Simulation summary

Compound	Space group	Functional	Remark	Result
BaCe2ZnN4	Cmcm	DFT-r2SCAN	-	shortest Zn–N bond length 2.00 angstrom; shortest Ce–N bond length 2.32 angstrom; shortest Ba–N bond length 2.82 angstrom
Y6Au5	Immm	DFT-r2SCAN	-	imaginary part of the dielectric constant due to interband transitions at 0.5 eV 107; imaginary part of the dielectric constant due to interband transitions at 0.75 eV 66; imaginary part of the dielectric constant due to interband transitions at 1 eV 34; imaginary part of the dielectric constant due to interband transitions at 1.25 eV 20; imaginary part of the dielectric constant due to interband transitions at 1.5 eV 12; imaginary part of the dielectric constant due to interband transitions at 2 eV 7.6
Y8AuSb3Te4	R-3m	r2SCAN+rVV10	-	5p-projected electron count per Sb site in the occupied bands 3.9; antimony 5p band centre (filled states only, Fermi level at zero) -2.84 eV; 5s-projected electron count per Te site in the occupied bands 1.6; tellurium 5s band centre (filled states only, Fermi level at zero) -12.45 eV; 5p-projected electron count per Te site in the occupied bands 4.6; tellurium 5p band centre (filled states only, Fermi level at zero) -4.08 eV
Cm(NO3)(SO4)·3H2O	P21/m	r2SCAN+rVV10	-	b-axis hole effective mass 12 m₀
K6SnBr8	R-3	r2SCAN+rVV10	-	electron effective mass for density of states calculations 4.9 m₀; 300 K effective density of conduction-band states NC 2.7e+20 cm⁻³; energy difference between the first and second conduction bands 0.07 eV; effective mass of holes 16 m₀; m*_DOS,h 7.6 m₀; effective DOS Nv (T = 300 K) 5.2e+20 cm⁻³
Ba2MgAu4Al3	P-4m2	DFT-r2SCAN	-	E_f -0.64 eV/atom
Ca5Ga2Al	I4/mcm	DFT-r2SCAN	-	bulk modulus B 32.4 GPa
RbPu(SO4)2	P2/c	DFT-HSE06	-	calculated band gap 3.67 eV
IrPt7	Fm-3m	DFT-r2SCAN	metallic, and in good metals electrons carry most of the heat	Wiedemann–Franz electronic thermal conductivity at room temperature 50 W m⁻¹ K⁻¹; ratio of bulk modulus to shear modulus 4.05; longitudinal speed of sound 4.21 km/s; transverse acoustic velocity 1.82 km/s; mean acoustic wave velocity 2.05 km/s; θD 247 K; minimum lattice thermal conductivity 0.71 W m⁻¹ K⁻¹
BaLaAgS3	C2/m	r2SCAN+rVV10	-	electric field gradient Vzz at Ag -5.19 ×10²¹ V/m²; Ag-site field-gradient asymmetry parameter 0.41; electric field gradient Vzz at Ba 4.13 ×10²¹ V/m²; Ba-site field-gradient asymmetry parameter 0.80; absolute value of the nuclear quadrupole coupling constant of barium 23.6 MHz; highest NQR transition frequency for Ba 13.0 MHz
Ho3NbO7	P-1	r2SCAN shifted to the HSE06 gap	-	refractive index in the long-wavelength limit 2.05; ε∞ 4.20; index of refraction at 589 nm 2.10; long-wavelength Δn 0.065; Δn(589 nm) 0.072; Abbe number (νd) 32
CuAgZn6	P-6m2	DFT-r2SCAN	-	imaginary part of the dielectric constant due to interband transitions at 3 eV 17; imaginary part of the dielectric constant due to interband transitions at 5 eV 3.3